Simulation summary

* amorphous InZnO_x (In/Zn = 1/5), Zn atom (bonded to 4 O; 3.43 Å from the defect) at an O vacancy holding one H (charge +1; as H on metal; the missing O was bonded to 1 In and 3 Zn; nearest metals In at 2.0 Å, Zn at 2.1 Å, Zn at 2.3 Å, Zn at 3.1 Å and Zn at 3.2 Å): r2SCAN (remark: not checked against measurements; a learned potential made the glass; without the cell's charged background, about 0.2 eV higher per unit of positive charge; with the core hole its sign may differ) Zn 1s binding energy shift in the initial-state approximation, relative to the Zn mean in the pristine film 0.05 eV, initial-state zinc 1s core-electron binding energy minus that of the same atom without the defect -0.13 eV